[r²SCAN] ZrSiB (space group P63/mmc): heat of formation = -0.56 eV/atom
[HSE06] magnesium pyroborate (space group P-1): calculated minimum direct band gap = 7.34 eV
[PBE] AsMnTi (space group P-62m): heat of formation = -0.66 eV/atom
[PBE] H₂Na₂O (space group Pma2): mean atomic volume = 14.4 Å3/atom